Simulation summary

amorphous SiO2 surface with an OH density of 4.1 nm⁻², reaction O-[C3H9Si]* + AlCl3 → O-AlCl2* + [C3H9Si]Cl at a full inhibitor layer of (dimethylamino)trimethylsilane (bound by SiMe3(NMe2) + H* → SiC3H9* + C2H7N; 2.8 per nm²), less one molecule per cell,, cell footprint 1.45 nm², gas pressure set to 10 Pa by transition-state theory on optB88-vdW//r2SCAN+rVV10 (remark: not checked against measurements; one patch of a glass that a learned potential made; the slab has a lower form; with estimated vibrations) → decadic logarithm of the rate coefficient in s⁻¹ for reaction out of the adsorbed state at 250 °C -1.9